Calculated properties

With r²SCAN+U, we obtain for rhombohedral LiBe2MoO4 (space group #166) a density of 4.33 g/cm³. With r²SCAN+U, we obtain for cubic V2O5 (space group #199) a density of 1.51 g/cm³ and an energy above competing phases of 67 meV/atom. Experiment gives V2O5 (rhombic, Pmmn) a density of 3.357 g/cm³ (291 K). With r2SCAN meta-GGA, we obtain for cubic ordered YMg0.5Cd0.5 (space group #225) (no spin) a density of 4.88 g/cm³, a cohesive energy of 3.00 eV/atom and a states at Fermi level of 1.05 per eV per atom. Calculations on hexagonal CaAgP (space group #189) with r2SCAN meta-GGA yield a density of 4.98 g/cm³, an energy above competing phases of -21 meV/atom and a cohesive energy of 3.66 eV/atom. Calculations on triclinic EuB4O7 (space group #1) with r2SCAN meta-GGA yield a density of 4.71 g/cm³, an energy above competing phases of 69 meV/atom and a cohesive energy of 6.63 eV/atom. Calculations on monoclinic MgWO4 (space group #12) with DFT (PBE) yield a density of 3.78 g/cm³, an energy above competing phases of -98 meV/atom and a cohesive energy of 6.17 eV/atom. Experimentally, MgWO4 (P2/c) has a density of 6.89 g/cm³. With r²SCAN+rVV10, we obtain for monoclinic HBr2 (space group #12) a density of 3.60 g/cm³, an energy above competing phases of 5 meV/atom and a cohesive energy of 1.94 eV/atom. With r2SCAN meta-GGA, we obtain for cubic Pt2Pb (space group #227) a density of 17.29 g/cm³, an energy above competing phases of 43 meV/atom, a cohesive energy of 4.89 eV/atom and a states at Fermi level of 0.44 per eV per atom. Calculations on monoclinic Cr5O9Cl6 (space group #6) with r²SCAN+rVV10 yield a density of 2.54 g/cm³, an energy above competing phases of 95 meV/atom and a cohesive energy of 4.24 eV/atom. With r2SCAN meta-GGA, we obtain for eta-carbide-type Mo3Fe3N a density of 8.99 g/cm³, an energy above competing phases of 26 meV/atom, a cohesive energy of 5.23 eV/atom and a states at Fermi level of 0.78 per eV per atom. With r2SCAN meta-GGA, we obtain for tetragonal ThB2C2 (space group #127) a density of 8.28 g/cm³, an energy above competing phases of 21 meV/atom, a cohesive energy of 7.16 eV/atom and a states at Fermi level of 0.22 per eV per atom. With r2SCAN meta-GGA, we obtain for hexagonal CaBeGe (space group #194) a density of 3.47 g/cm³, an energy above competing phases of 17 meV/atom, a cohesive energy of 3.74 eV/atom and a states at Fermi level of 0.28 per eV per atom. With r2SCAN meta-GGA, we obtain for rhombohedral Mn2Rh2Pd2InSn (space group #166) a density of 10.05 g/cm³, a cohesive energy of 4.44 eV/atom and a states at Fermi level of 0.393 per eV per atom. Calculations on tetragonal Ti2Rh4GaSb (space group #123) with r2SCAN meta-GGA yield a density of 9.80 g/cm³, an energy above competing phases of 55 meV/atom, a cohesive energy of 5.39 eV/atom and a states at Fermi level of 0.49 per eV per atom. With r2SCAN meta-GGA, we obtain for hexagonal HoMgPd (space group #189) a density of 7.72 g/cm³, an energy above competing phases of -14 meV/atom and a states at Fermi level of 0.73 per eV per atom. With r2SCAN meta-GGA, we obtain for monoclinic RbCr3O6 (space group #12) a density of 4.64 g/cm³, an energy above competing phases of 61 meV/atom, a cohesive energy of 5.06 eV/atom and a states at Fermi level of 0.32 per eV per atom.